Simulation summary

compound; system; theory; remark; E_B − ⟨E_B⟩ for Si 2p (average taken inside the Si layer) [eV]
SiO2 on Si(110) (model 2); "Si atom (bonded to 4 O at 1.60 to 1.62 Å; 4.6 Å into the amorphous SiO2 from the interface) in a stack"; r²SCAN ΔSCF on HSE06 geometries; "atoms' shifts narrowly missed their lab check; one small model of the interface; the frozen core made Si's shifts 12% too large in test molecules; includes this model's interface dipole"; 4.11